Computed values

Task: estimate the MACE-MPA-0 (machine-learned potential) result for ordered CdS0.4Se0.6 (space group C2/m, monoclinic) ([100]–[010] shear strain: +2.25%).
Answer: ΔE vs. the undeformed cell 1.019 meV per atom and τ 0.640 GPa

Q: What does PBEsol give for GaAl5N6 (space group P31m, trigonal)?
A: The static k value is 8.9.

Q: What does PBE+U give for GaNiGd4 (space group F-43m, cubic)?
A: The atomic volume is 25.7 Å³/atom.

Task: estimate the PET-MAD-S 1.6+D3(BJ) (machine-learned potential) result for ordered HgSe0.5Te0.5 (space group R3m, rhombohedral).
Answer: C44 10.46 GPa, VRH Poisson's ratio 0.377, polycrystalline longitudinal sound velocity 2.740 km/s, polycrystalline shear wave velocity 1.216 km/s and Debye temperature ΘD from the average sound velocity 128.6 K